Simulation summary

compound  symmetry  method  calculated E_gap [eV]
rhombohedral Cr₂Te₃  R3̄  HSE  0.00
Sr2CoMoO6  C2/m  r²SCAN+U  1.85
monoclinic ReOF₂  C2/m  HSE  0.00
Sn3GeO8  Immm  HSE  2.88